First-principles data

| Compound | Space group | Case | Functional | Result | measured |
|---|---|---|---|---|---|
| NbSbCl | P3m1 | - | PBE+D3(BJ) | mass density 6.446 g/cm3; average nearest-neighbor distance 2.655 Å; length of lattice vector a 3.166 Å; c 7.425 Å; average Sb-site bond length (3 nearest neighbors) 2.963 Å | - |
| HgZn₅Te₆ | Pm | - | DFT-r2SCAN | mass density 6.039 g/cm3; average nearest-neighbor distance 2.657 Å; length of lattice vector a 7.574 Å; b 4.380 Å; c 10.72 Å; conventional-cell β 90.00 deg | - |
| geikielite (magnesium titanate) | - | - | DFT-PBEsol | mass density 3.912 g/cm3; average nearest-neighbor distance 1.901 Å; length of lattice vector a 5.050 Å; c 13.85 Å; average Ti-site bond length (6 nearest neighbors) 1.980 Å | density = 4 g/cm³, a = 5.054, c = 13.898 Å (geikielite, ilmenite type, 299 K, X-ray diffraction) |
| ZnIn₄GeN₆ | Cm | - | DFT-PBE | mass density 6.483 g/cm3; average nearest-neighbor distance 2.015 Å; length of lattice vector a 5.989 Å; b 10.40 Å; c 5.601 Å; conventional-cell β 90.00 deg | - |
| Ag₃Cu₃SnBi | Pmm2 | - | DFT-PBEsol | mass density 10.22 g/cm3; average nearest-neighbor distance 2.708 Å; length of lattice vector a 4.464 Å; b 5.862 Å; c 5.229 Å; average Bi-site bond length (12 nearest neighbors) 2.982 Å | - |
| gallium bismuthide (GaBi) | P4/nmm | - | DFT-PBEsol | mass density 8.995 g/cm3; average nearest-neighbor distance 2.932 Å; length of lattice vector a 4.652 Å; c 4.755 Å; average Ga-site bond length (12 nearest neighbors) 3.331 Å | - |
| zinc-blende gallium phosphide | - | - | DFT-PBE | mass density 4.008 g/cm3; average nearest-neighbor distance 2.384 Å; length of lattice vector a 5.506 Å; average P-site bond length (4 nearest neighbors) 2.384 Å | density = 4.13 g/cm³ (zincblende, 300 K), a = 5.45 Å (cubic, 298 K) |
| wurtzite boron phosphide | - | - | DFT-PBE | mass density 2.952 g/cm3; average nearest-neighbor distance 1.964 Å; length of lattice vector a 3.199 Å; c 5.304 Å; average B-site bond length (4 nearest neighbors) 1.969 Å | BP (sphalerite, F-43m): density = 2.9 g/cm³ (low-temperature form) |
| cubic sodium magnesium fluoride | - | - | DFT-r2SCAN | mass density 2.948 g/cm3; average nearest-neighbor distance 2.105 Å; length of lattice vector a 3.887 Å; average Na-site bond length (12 nearest neighbors) 2.749 Å | a = 3.96 Å (cubic perovskite, above 900 C); NaMgF3 (orthorhombic perovskite, Pnma): density = 3.058 g/cm³ (298 K) |
| YPdInO₄ | I4mm | - | DFT-PBE | mass density 6.889 g/cm3; average nearest-neighbor distance 2.139 Å; length of lattice vector a 3.933 Å; c 11.66 Å; average Y-site bond length (4 nearest neighbors) 2.257 Å | - |
| zinc-blende indium phosphide | - | ε_[110] = -0.5%, uniaxial | DFT-PBEsol | mass density 4.777 g/cm3; average nearest-neighbor distance 2.542 Å; minimum distance from In to its nearest neighbors 2.542 Å; maximum first-shell bond length around indium 2.545 Å; mean lateral strain ε_lat 0.140 % | unstrained InP (zincblende, F-43m): density = 4.81 g/cm³ (298 K) |
| TaV2CN2 | Amm2 | - | DFT-PBE | mass density 9.253 g/cm3; average nearest-neighbor distance 2.129 Å; length of lattice vector a 2.739 Å; b 8.575 Å; c 4.933 Å; average V-site bond length (6 nearest neighbors) 2.122 Å | - |